First-principles data

gaseous FeI(CO)3⁻, triplet, anion of: tricarbonyliodoiron by ωB97X-D3(BJ) (remark: a ground state's spin is unsure) -> d(Fe–I) 2.561 Å, distance from central Fe to ligand C 1.825 Å, θ_C-Fe-C 99 degrees, minimum C-Fe-I angle 118 degrees, largest carbon–iron–iodine bond angle 119 degrees
gaseous FeI(CO)4⁺, singlet, cation of: tetracarbonyliodoiron by ωB97X-D3(BJ) -> d(Fe–I) 2.444 Å, smallest iron–carbon internuclear separation (central atom to ligand) 1.831 Å, maximum Fe–C distance (central atom to ligand) 1.895 Å, smallest carbon–iron–carbon angle 93 degrees, largest angle subtended at Fe by two C atoms 170 degrees, minimum C-Fe-I angle 85 degrees